Crystal; Symmetry; System; Theory; Remark; Result
RbNbBr3; #194; -; r²SCAN; -; energy of formation -1.37 eV per atom
HgZn2Cd2STe4; #1; P1 order with 56% unlike pairs; r²SCAN; -; energy of formation -0.52 eV per atom
Ba3ZrTi2O9; #38; -0.5% biaxial strain in the (001) plane; GGA-PBEsol; -; "energy relative to the unstrained cell 0.877 meV/atom; mean in-plane stress, positive in tension -1.806 GPa"
VCrIr6; #123; -; GGA-PBEsol; -; bulk modulus 350 GPa
Re5Ga; #65; -; PBEsol+SOC; -; density of states within about 0.2 eV of the Fermi level 0.946 states/eV per atom
Nb6GeSb; #200; -; r²SCAN; -; volume 17.8 Å³ per atom
Yb4Bi2O; I4/mmm; -; MACE-MPA-0 (machine-learned potential); -; volume 26.6 Å³ per atom
SnVF5; #71; spins ferromagnetic; r²SCAN; -; energy of formation -2.83 eV per atom
Ti2P; #62; -; HSE; -; computed band gap 0.00 eV
CrV2CN2; #69; -; PET-OMat-S (machine-learned potential); -; volume 8.7 Å³ per atom
VWB4; Pmmm; -2% uniaxial strain along [100]; DFT-LDA; -; density of states within about 0.2 eV of the Fermi level 0.466 states/eV per atom
GaAlAs2; #156; -; PET-OMat-S+D3(BJ) (machine-learned potential); -; volume 22.8 Å³ per atom
Lu3ZrRu4; #12; -; r²SCAN; -; density of states within about 0.4 eV of the Fermi level 0.706 states/eV per atom
C50H48N6Se2; #2; -; rVV10; -; "shear modulus (Hill average) 3.57 GPa; Young's modulus (Hill average) 9.60 GPa; Poisson's ratio (Hill average) 0.343"
Rb3AlF6; I4/mmm; on the lattice of Cs3AlF6; vdW-DF-cx; doubtful; hole mass (harmonic mean over directions) 7.001 m_e
Ti4NiAg; #123; -2% biaxial strain in the (110) plane; r²SCAN; -; strain normal to the (110) plane 2.282 %
Y3Pt2Hg3; #189; -; BEEF-vdW; -; energy of formation -0.74 eV per atom
Pd2AlPb3; #42; on the lattice of Pd2InPb3; r²SCAN; -; density of states within about 0.2 eV of the Fermi level 0.406 states/eV per atom
Al7P3AsSb3; #44; -; GGA-PBEsol; -; "density 4.448 g/cm³; mean distance to the nearest neighbour 2.565 Å; lattice constant a 3.692 Å; lattice constant b 5.313 Å; lattice constant c 27.48 Å; mean distance from the Al site to its 6 nearest neighbours 2.705 Å"
MgLa2SiS6; #148; -; PBEsol+D3; -; mean electron mass 0.92 electron masses
IBrCl2; P-1; -; rVV10; without LO-TO splitting; top optical phonon 280 cm⁻¹
Zr4SiN5; #166; at 6 GPa; optPBE-vdW; -; density of states within about 0.2 eV of the Fermi level 0.355 states/eV per atom
YRh2Zn3; #191; -; r2SCAN+rVV10; -; density of states within about 0.2 eV of the Fermi level 0.522 states/eV per atom
La2PtNi3; #166; on the lattice of Ca2PtNi3; HSE; -; computed band gap 0.00 eV